{"compound": "BaGa", "space_group": "I4/mmm", "system": "(100) slab, film thickness 7.3 Å", "method": "r2SCAN", "average distance from each atom to its closest neighbor [angstrom]": 2.920, "film thickness (nucleus to nucleus) [angstrom]": 5.550, "minimum interatomic distance [angstrom]": 2.447}
{"compound": "Zr4Co", "space_group": "Ibam", "system": "(010) slab, film thickness 6.3 Å", "method": "r2SCAN", "average distance from each atom to its closest neighbor [angstrom]": 2.641, "film thickness (nucleus to nucleus) [angstrom]": 4.252, "minimum interatomic distance [angstrom]": 2.604}
{"compound": "Na2Nb2Se3S", "space_group": "P3m1", "system": "(11-20) surface, 3.5 Å film", "method": "r2SCAN", "average distance from each atom to its closest neighbor [angstrom]": 2.589, "film thickness (nucleus to nucleus) [angstrom]": 2.673, "minimum interatomic distance [angstrom]": 2.366}
{"compound": "Ru2NiCu5", "space_group": "P3m1", "system": "(11-20) slab, film thickness 6.4 Å", "method": "PBEsol", "average distance from each atom to its closest neighbor [angstrom]": 2.434, "film thickness (nucleus to nucleus) [angstrom]": 4.931, "minimum interatomic distance [angstrom]": 2.377}
{"compound": "Ag2PdCoF6", "space_group": "P-1", "system": "(110) slab, film thickness 9.6 Å", "method": "PBEsol", "average distance from each atom to its closest neighbor [angstrom]": 2.007, "film thickness (nucleus to nucleus) [angstrom]": 8.971, "minimum interatomic distance [angstrom]": 1.831}
{"compound": "CaCuAs", "space_group": "P-6m2", "system": "(11-20) slab, film thickness 8.1 Å", "method": "r2SCAN", "average distance from each atom to its closest neighbor [angstrom]": 2.507, "film thickness (nucleus to nucleus) [angstrom]": 6.178, "minimum interatomic distance [angstrom]": 2.274}
{"compound": "CaPb2Br6", "space_group": "C2/m", "system": "2D form, N = 2 layers", "method": "r²SCAN+rVV10", "average distance from each atom to its closest neighbor [angstrom]": 2.930, "out-of-plane distance between the outermost atoms [angstrom]": 9.835, "average interlayer spacing [angstrom]": 5.906}
{"compound": "Ba4SbS2", "space_group": "Cmcm", "system": "(110) slab, film thickness 8.9 Å", "method": "r2SCAN", "average distance from each atom to its closest neighbor [angstrom]": 3.085, "film thickness (nucleus to nucleus) [angstrom]": 8.921, "minimum interatomic distance [angstrom]": 2.975}
{"compound": "Ta2Nb5", "space_group": "R-3m", "system": "(0001) surface, 13.3 Å film", "method": "r2SCAN", "average distance from each atom to its closest neighbor [angstrom]": 2.732, "film thickness (nucleus to nucleus) [angstrom]": 11.66, "minimum interatomic distance [angstrom]": 2.566}
{"compound": "BaCuSi", "space_group": "P-6m2", "system": "(11-20) slab, film thickness 10.3 Å", "method": "r2SCAN", "average distance from each atom to its closest neighbor [angstrom]": 2.647, "film thickness (nucleus to nucleus) [angstrom]": 8.682, "minimum interatomic distance [angstrom]": 2.271}
{"compound": "L12 Fe3Ni", "system": "(111) slab, film thickness 4.0 Å", "method": "PBEsol", "average distance from each atom to its closest neighbor [angstrom]": 2.457, "film thickness (nucleus to nucleus) [angstrom]": 2.119, "minimum interatomic distance [angstrom]": 2.455}
{"compound": "YNbIr2Sb2", "space_group": "Pmn21", "system": "(010) surface, 9.0 Å film", "method": "r2SCAN", "average distance from each atom to its closest neighbor [angstrom]": 2.619, "film thickness (nucleus to nucleus) [angstrom]": 6.877, "minimum interatomic distance [angstrom]": 2.434}
{"compound": "AlB2", "system": "slab cut parallel to the (11-20) plane, ≈8 Å thick, Al → Zr substitution at the outermost Al sites", "method": "PBEsol", "average distance from each atom to its closest neighbor [angstrom]": 1.910, "out-of-plane distance between the outermost atoms [angstrom]": 6.371, "shortest interatomic distance between a substituted site and the remainder of the film [angstrom]": 2.417}
{"compound": "MoReS3Te", "space_group": "Pm", "system": "2D form, N = 5 layers", "method": "r²SCAN+D3(BJ)", "average distance from each atom to its closest neighbor [angstrom]": 2.442, "out-of-plane distance between the outermost atoms [angstrom]": 29.60, "average interlayer spacing [angstrom]": 6.503}
{"compound": "MoRu7", "space_group": "P-6m2", "system": "(11-20) slab, film thickness 4.1 Å", "method": "r2SCAN", "average distance from each atom to its closest neighbor [angstrom]": 2.469, "film thickness (nucleus to nucleus) [angstrom]": 2.686, "minimum interatomic distance [angstrom]": 2.395}
{"compound": "La2Au2Ga", "space_group": "P4/mbm", "system": "(100) slab, film thickness 3.9 Å", "method": "r2SCAN", "average distance from each atom to its closest neighbor [angstrom]": 3.075, "film thickness (nucleus to nucleus) [angstrom]": 2.806, "minimum interatomic distance [angstrom]": 3.069}
{"compound": "Nb5In2", "space_group": "C2/m", "system": "(100) slab, film thickness 14.9 Å", "method": "r2SCAN", "average distance from each atom to its closest neighbor [angstrom]": 2.823, "film thickness (nucleus to nucleus) [angstrom]": 13.61, "minimum interatomic distance [angstrom]": 2.704}
{"compound": "MgLaSn", "space_group": "P4/nmm", "system": "(100) surface, 9.2 Å film", "method": "r2SCAN", "average distance from each atom to its closest neighbor [angstrom]": 3.048, "film thickness (nucleus to nucleus) [angstrom]": 7.454, "minimum interatomic distance [angstrom]": 2.868}
{"compound": "Cu8P", "space_group": "I4/mmm", "system": "(100) slab, film thickness 11.3 Å", "method": "r2SCAN", "average distance from each atom to its closest neighbor [angstrom]": 2.432, "film thickness (nucleus to nucleus) [angstrom]": 9.955, "minimum interatomic distance [angstrom]": 2.282}
{"compound": "hexagonal Tb2O3", "system": "(0001) slab, film thickness 17.3 Å", "method": "PBEsol", "average distance from each atom to its closest neighbor [angstrom]": 2.272, "film thickness (nucleus to nucleus) [angstrom]": 15.65, "minimum interatomic distance [angstrom]": 2.202}
{"compound": "PbTe2", "space_group": "Pnnm", "system": "(001) surface, 4.7 Å film", "method": "r2SCAN", "average distance from each atom to its closest neighbor [angstrom]": 2.847, "film thickness (nucleus to nucleus) [angstrom]": 2.236, "minimum interatomic distance [angstrom]": 2.760}
{"compound": "ordered Mg0.5Cd0.5Se", "space_group": "Cm", "system": "(010) slab, film thickness 10.6 Å", "method": "HSE06", "average distance from each atom to its closest neighbor [angstrom]": 2.561, "film thickness (nucleus to nucleus) [angstrom]": 8.944, "minimum interatomic distance [angstrom]": 2.499}
{"compound": "Ti2IrGe2", "space_group": "P4/mnc", "system": "(100) surface, 12.8 Å film", "method": "r2SCAN", "average distance from each atom to its closest neighbor [angstrom]": 2.527, "film thickness (nucleus to nucleus) [angstrom]": 11.85, "minimum interatomic distance [angstrom]": 2.454}
{"compound": "Ti6CoS2", "space_group": "P-62m", "system": "(10-10) surface, 11.6 Å film", "method": "PBEsol", "average distance from each atom to its closest neighbor [angstrom]": 2.428, "film thickness (nucleus to nucleus) [angstrom]": 10.06, "minimum interatomic distance [angstrom]": 2.278}